formula & symmetry & theory & result \\
\hline
NbSiSb & #129 & r²SCAN & phonon-limited resistivity at room temperature along the most conductive direction (r2SCAN) 17.21 μΩ cm; maximum-to-minimum directional resistivity ratio from the r²SCAN functional 1.34; phonon contribution to the resistivity at 77 K (Ziman formula, r2SCAN meta-GGA) 2.13 μΩ cm; r2SCAN phonon-limited TCR at room temperature 0.39 % per K; Drude momentum relaxation time at room temperature calculated with r²SCAN 45.7 fs; r2SCAN plasma frequency 2.39 eV \\
CuSiP2 & I-42d & r²SCAN & cell volume per atom 18 A^3/atom \\
IrO$_{2}$ & #136 & r²SCAN & flat-surface absorptance averaged over the solar spectrum 61 %; −ε′/ε″ (633 nm) 0.00; power reflection coefficient at 633 nm 21 %; visible light transmittance of a film 10 nm thick 79 % \\
AgSb$_{2}$Se$_{3}$Br & #12 & r²SCAN+rVV10 & cell volume per atom 28 A^3/atom \\
TaO$_{2}$(CNO) & #5 & r²SCAN+rVV10 & net magnetization 0.0 μB per atom \\
CsSb$_{2}$F$_{7}$ & #5 & r²SCAN & calculated VBM–CBM gap 4.8 eV \\
Y$_{2}$TiSb$_{3}$ & #166 & GGA-PBE & calculated VBM–CBM gap 0.0 eV \\
Mg3Sn & I4/mmm & r²SCAN & net magnetization 0.0 μB per atom \\